Computed values

According to HSE, InGeTe2 [R-3m, no. 166] (+3% biaxial strain parallel to (0001)) has a calculated band gap of 0.00 eV.